| Crystal | Space group | Case | Method | Remark | Result |
|---|---|---|---|---|---|
| ThSbSe | P4/nmm | with the lattice vectors of ThSbTe | r2SCAN | - | DOS within ~0.2 eV of EF 0.504 states/eV per atom; Hill-averaged shear modulus GH 25.89 GPa; Young's modulus (Voigt–Reuss–Hill average) 65.85 GPa; C11 75.49 GPa; C12 32.19 GPa; C13 31.42 GPa |
| Mg4Sb2Se | P4/mmm | - | LDA | - | DOS within ~0.2 eV of EF 0.378 states/eV per atom |
| TaCrMo2N4 | P-6m2 | -2.25% uniaxial strain along [11-20] | PBE | - | DOS within ~0.2 eV of EF 0.452 states/eV per atom |
| AlTi3Ge | Pm-3m | - | r2SCAN | - | DOS within ~0.2 eV of EF 0.878 states/eV per atom |
| GeSn2 | P-3m1 | at 3 GPa | r2SCAN | - | DOS within ~0.2 eV of EF 0.047 states/eV per atom |
| Sn2Hg2Mn | Fmmm | - | TPSS | - | DOS within ~0.2 eV of EF 0.347 states/eV per atom; DOS spin polarization near EF 39.33 %; highest spin magnetic moment among all atomic sites 1.227 μ_B |
| TiMoSe4 | P-6m2 | - | r2SCAN | - | DOS within ~0.2 eV of EF 0.168 states/eV per atom |
| Pd2BaP2 | P4/mmm | - | r2SCAN | doubtful | DOS within ~0.2 eV of EF 0.238 states/eV per atom |
| B1 ZrN | - | - | PW91 | - | DOS within ~0.2 eV of EF 0.337 states/eV per atom; mean Fermi velocity ⟨vF⟩ 10.10 10⁵ m/s |
| ordered CdS0.5Se0.5 | Amm2 | - | LDA | - | DOS within ~0.2 eV of EF 0.054 states/eV per atom |
| NiSi | Pmmn | - | PBEsol | - | DOS within ~0.2 eV of EF 0.270 states/eV per atom; mean Fermi velocity ⟨vF⟩ 5.752 10⁵ m/s |
| CdSn2Te3 | P-3m1 | - | PBE | doubtful | DOS within ~0.2 eV of EF 0.091 states/eV per atom |
| ordered TiGaSn0.5Ge0.5 | P4mm | - | PBEsol | - | DOS within ~0.2 eV of EF 0.649 states/eV per atom |
| Ti3V2N5 | R-3m | - | AM05 | doubtful | DOS within ~0.2 eV of EF 0.516 states/eV per atom |
| ordered AuCl0.75Br0.25 | P4/mmm | - | PW91 | doubtful | DOS within ~0.2 eV of EF 0.224 states/eV per atom |
| Ti2W | I4/mmm | +1.5% isotropic strain within the (001) plane | PBE+SOC | - | DOS within ~0.2 eV of EF 1.704 states/eV per atom; mean Fermi velocity ⟨vF⟩ 2.412 10⁵ m/s |